Computed values

ordered PtSe₁.₅Te₀.₅ (C2/m), In_Pt (next to 5 Se and 1 Te), 1-in-12 replacement; rVV10; near-Fermi-level density of states (DOS, window half-width ≈ 0.4 eV) 0.294 states/eV per atom
Ti₄Al₅(110) surface (I4/mmm), 12.2 Å thick layer; OFR2 (remark: doubtful: it includes the strain energy of another functional's geometry); γ_surf 1.95 J m-2
TiAl₅(100) surface (Cmmm), 7.9 Å thick layer; DFT-LDA (remark: doubtful: it includes the strain energy of another functional's geometry); γ_surf 1.49 J m-2
Hf₃MoC₂Si₂ (P3m1), V_Hf× (site 3 of 3), 32-atom supercell; SOGGA; near-Fermi-level density of states (DOS, window half-width ≈ 0.4 eV) 0.399 states/eV per atom